When ErBO3 (phase not stated) is measured, the refractive index is 1.816 (at 589 nm, middle principal value). With DFT-HSE06, we obtain for vaterite-type ErBO3 (C2/c) an electronic permittivity of 3.21, a refractive index of 1.79, a birefringence of 0.017, a reflectance below the gap of 0.080 and an electronic polarisability of 5.36 Å³ per formula unit.
With DFT-r2SCAN, we obtain for BaPd(PO4)2 (C2/m) an electronic permittivity of 4.14, an ionic permittivity of 5.78, a refractive index of 2.04, a birefringence of 0.236, a reflectance below the gap of 0.116 and an electronic polarisability of 19.7 Å³ per formula unit.
Calculations on Mg2FeTeO6 (P1) with DFT-HSE06 yield an electronic permittivity of 3.60, a refractive index of 1.90, a birefringence of 0.028, a reflectance below the gap of 0.096 and an electronic polarisability of 12.0 Å³ per formula unit.
Calculations on BaCu2(AsO4)2 (P21/c) with DFT-HSE06 yield an electronic permittivity of 3.22, a refractive index of 1.80, a birefringence of 0.028, a reflectance below the gap of 0.081 and an electronic polarisability of 18.5 Å³ per formula unit.
With DFT-r2SCAN, we obtain for Sr3Sc2O5Se (P4/mmm) an electronic permittivity of 4.36, a refractive index of 2.09, a birefringence of 0.005, a reflectance below the gap of 0.124, an electronic polarisability of 23.0 Å³ per formula unit and a highest polar longitudinal frequency of 811 cm-1.
Calculations on Ni4TiGeO8 (F-43m) with r2SCAN+U and HSE06 yield an electronic permittivity of 4.41, an ionic permittivity of 4.93, a refractive index of 2.10, a birefringence of 0.000, a reflectance below the gap of 0.126 and an electronic polarisability of 18.1 Å³ per formula unit.
With DFT-HSE06, we obtain for Bi2TeSe2 (R3m) an electronic permittivity of 17.3, a refractive index of 4.15, a birefringence of 0.932, a reflectance below the gap of 0.374 and an electronic polarisability of 31.2 Å³ per formula unit.
Calculations on Y2GeWO8 (I-4) with DFT-HSE06 yield an electronic permittivity of 3.98, a refractive index of 1.99, a birefringence of 0.057, a reflectance below the gap of 0.110 and an electronic polarisability of 17.0 Å³ per formula unit.